Q: What does DFT-PBE give for the (11-20) surface of MgCdZn2O4 (P3m1) (5.0 Å film)?
A: The surface energy γ is 0.9 J/m².

Task: estimate the DFT-PBEsol result for In$_4$Li$_5$(11$\bar{2}$0) surface (P$\bar{3}$m1) (d$_{slab}$ = 4.7 Å).
Answer: surface energy γ 0.6 J/m²

Task: estimate the DFT-PBE result for the (100) surface of W3Ge2Si4 (C2/m) (5.9 Å film) (remark: doubtful: it includes the strain energy of another functional's geometry).
Answer: surface energy γ 2.2 J/m²

Task: estimate the DFT (LDA) result for AlAsBSb(11$\bar{2}$0) surface (P3m1) (d$_{slab}$ = 3.8 Å) (remark: doubtful: it includes the strain energy of another functional's geometry).
Answer: surface energy γ 0.3 J/m²